Calculated properties

Crystal & Theory & Result \\
\hline
pseudomorphic Ta on Ru(0001) & r2SCAN+rVV10 & minimum principal heteroepitaxial strain from its own bcc (110) lattice (positive for tension) -18.1 %; most tensile principal misfit strain, measured from its own bcc (110) (compression negative) 0.3 %; biaxial strain ε vs. fcc (111) at equal volume per atom (tensile > 0) -8.1 % \\
fully strained (unrelaxed in-plane) epitaxial W layer on Os(0001) & r2SCAN+rVV10 & minimum principal heteroepitaxial strain from its own bcc (110) lattice (positive for tension) -13.6 %; most tensile principal misfit strain, measured from its own bcc (110) (compression negative) 5.8 %; biaxial strain ε vs. fcc (111) at equal volume per atom (tensile > 0) -3.1 % \\
pseudomorphic W on bare WC(0001), ending in W & r2SCAN+rVV10 & minimum principal heteroepitaxial strain from its own bcc (110) lattice (positive for tension) -8.0 %; most tensile principal misfit strain, measured from its own bcc (110) (compression negative) 12.6 %; biaxial strain ε vs. fcc (111) at equal volume per atom (tensile > 0) 3.2 % \\
pseudomorphic Nb on Pd(111) & r2SCAN+rVV10 & minimum principal heteroepitaxial strain from its own bcc (110) lattice (positive for tension) -16.5 %; most tensile principal misfit strain, measured from its own bcc (110) (compression negative) 2.3 %; biaxial strain ε vs. fcc (111) at equal volume per atom (tensile > 0) -6.3 % \\
fully strained (unrelaxed in-plane) epitaxial Mo layer on Ti(0001) & r2SCAN+rVV10 & minimum principal heteroepitaxial strain from its own bcc (110) lattice (positive for tension) -6.8 %; most tensile principal misfit strain, measured from its own bcc (110) (compression negative) 14.1 %; biaxial strain ε vs. fcc (111) at equal volume per atom (tensile > 0) 4.6 % \\
fully strained (unrelaxed in-plane) epitaxial Cu layer on Ta(110) & r2SCAN+rVV10 & lower principal misfit strain (positive if stretched) (against its own fcc (111)) 6.8 %; higher principal misfit strain (positive if stretched) (against its own fcc (111)) 30.8 %; in-plane misfit strain with respect to bcc (110) of the same atomic volume (positive in tension) 16.6 % \\
fully strained (unrelaxed in-plane) epitaxial W layer on Pt(111) & r2SCAN+rVV10 & minimum principal heteroepitaxial strain from its own bcc (110) lattice (positive for tension) -12.2 %; most tensile principal misfit strain, measured from its own bcc (110) (compression negative) 7.5 %; biaxial strain ε vs. fcc (111) at equal volume per atom (tensile > 0) -1.4 % \\
fully strained (unrelaxed in-plane) epitaxial Mo layer on Rh(111) & r2SCAN+rVV10 & minimum principal heteroepitaxial strain from its own bcc (110) lattice (positive for tension) -14.8 %; most tensile principal misfit strain, measured from its own bcc (110) (compression negative) 4.4 %; biaxial strain ε vs. fcc (111) at equal volume per atom (tensile > 0) -4.3 % \\